Simulation summary

HfZrTiS3Se3 (Cm, No. 8); PET-OMAD-S+D3(BJ) (machine-learned potential); energy of formation: -1.43 eV/atom
triclinic Ba$_{2}$Sb$_{3}$AsP$_{2}$ (P1); HSE06; energy of formation: -0.63 eV/atom